CsO2Sm (P63/mmc), (0001) surface plane by r2SCAN (remark: may be polar) => surface energy 1.65 J/m²
Zn<sub>3</sub>P<sub>2</sub>S<sub>8</sub> (C2, #5), (010) surface by r2SCAN => surface energy 0.20 J/m²
intermetallic YAg<sub>2</sub>Zn<sub>3</sub> (P6/mmm, #191), (10-10) surface by r2SCAN => surface energy 1.18 J/m²
intermetallic Ag<sub>5</sub>Au<sub>2</sub>Al (Pbam, #55), (201) surface by r2SCAN => surface energy 0.93 J/m²